Q: What does PBEsol give for the (100) surface of CoAuSi2 (Pmn21) (5.3 Å film)?
A: The work function is 4.69 eV.

Task: estimate the r²SCAN result for Ge(P) (site 2 of 4) in rhombohedral B2Al3P4As (R3m, no. 160) (1 in every 16 substituted) (remark: doubtful: the moment doesn't fit the electron count, so bands are partly filled on this k-mesh).
Answer: net spin moment of the cell 0.556 μB and largest spin moment on one atom 0.032 μB

Q: What does PBEsol give for Si(Ge) in Ge (1 in every 32 substituted)?
A: The substitution energy is 0.07 eV.

Task: estimate the PET-OMat-S (machine-learned potential) result for V(Si) (q = 0) in B27 TiSi (titanium-rich, 32 atoms/cell).
Answer: defect formation energy 0.86 eV